First-principles data

amorphous In-Ga-Zn oxide (In:Ga:Zn = 1:4:1), O atom (neighbours Ga at 1.83 Å (which has 4 O), Ga at 1.97 Å (5 O), In at 2.16 Å (5 O); 3.82 Å from the defect) at an O vacancy (charge 0; the missing O was bonded to 1 Ga and 2 Zn; nearest metals Zn at 1.5 Å, Ga at 1.7 Å, Zn at 1.9 Å, Ga at 3.2 Å and In at 3.6 Å)
functional: r²SCAN ΔSCF
remark: not checked against measurements; a learned potential made the glass; includes a lasting rearrangement of the glass
core-level O 1s binding-energy shift (relative to its element's mean in the defect-free film): -0.22 eV